complex of one nitrogen vacancy and 2 fluorine atoms near the interface of SiO<sub>2</sub> on the polar surfaces of GaN, d = 1.3 Å into GaN, interface 1: Ga-polar GaN(0001)/SiO<sub>2</sub> by DFT (r2SCAN) (remark: one site in one model; a metastable level in HSE06; the same calculation in HSE06 missed its lab check) -> transition level above valence band of GaN (0/-1) 1.90 eV